DFT results

## rocksalt gallium(III) nitride [Fm-3m], (001) surface, 8.5 Å thick film
r2SCAN+D3(BJ) results
ionisation energy: 4.90 eV
experiment: GaN (P63mc): ionisation energy = 7.5 eV (p-type; sum of electron affinity and band gap)

## Ge5SSe2Te2 [Cm], (010) surface, 6.0 Å thick film
LDA results
remark: doubtful: the cell's symmetry or starting geometry may have kept it from a lower structure
ionisation energy: 4.98 eV

## InGaSe2 (indium gallium selenide) [R3m], atomically thin sheet, 2 monolayers
PBE+D3(BJ) results
remark: doubtful
ionisation energy: 5.75 eV

## GaAlSb2 (gallium aluminum antimonide) [Pmc2_1], (010) surface, 22.5 Å thick film
PBEsol results
ionisation energy: 4.60 eV